Calculated properties

| formula | symmetry | case | theory | remark | result |
|---|---|---|---|---|---|
| RhHf2 | I4/mcm | - | r2SCAN meta-GGA | - | theoretical density 13.09 g cm⁻³; mean distance to the closest neighbouring atom 2.768 Å; unit-cell edge length a 6.417 Å; cell length c 5.665 Å; mean bond length between the Rh site and its 10 nearest neighbours 2.781 Å |
| SnNiIn | F-43m | - | r2SCAN meta-GGA | without LO-TO splitting | top zone-centre optical mode 179 cm^-1 |
| barium aluminum niobate | Fm-3m | uniaxially strained by +3% along [111], zero transverse strain | M06-SX | - | calculated band gap 4.9 eV |
| AlBP2 | R3m | - | HSE06 hybrid DFT | - | calculated band gap 1.3 eV |
| Sr5Sb2OTe | P4/mmm | fixed Ba5Sb2OTe cell | r2SCAN meta-GGA | without LO-TO splitting | top zone-centre optical mode 230 cm^-1 |
| La4N2O3 | C2/m | - | DFT (PBEsol) | - | polycrystalline transverse sound velocity 2.450 km/s; θ_D from the mean sound velocity 307.3 K |
| Cd4S3Se | I4/mmm | uniaxial [100] strain of +2% | r2SCAN meta-GGA | - | cell volume per atom 21 Å^3/atom |
| high-temperature hexagonal barium aluminate | - | shear strain of +3.6% between the [1-100] and [0001] directions | r2SCAN meta-GGA | - | mean distance to the closest neighbouring atom 1.891 Å; smallest first-neighbour distance of barium 2.750 Å; maximum first-shell bond length around barium 3.166 Å |